Calculated properties

DFT-PBEsol run on Pb2MgSSe2 (Imm2) finished: hole mass (harmonic mean over directions) = 0.210 m_e, shear modulus (Hill average) = 27.01 GPa, Young's modulus (Hill average) = 70.15 GPa, Poisson's ratio (Hill average) = 0.298, longitudinal speed of sound in a polycrystal = 3.665 km/s